Computed values

Crystal & Case & Theory & Energy relative to the unstrained cell [meV/atom] & Mean in-plane stress, positive in tension [GPa] \\
\hline
TiO₂-B & (001) biaxial strain, ε = +1.5% & GFN1-xTB (tight binding) & 4.197 & 4.105 \\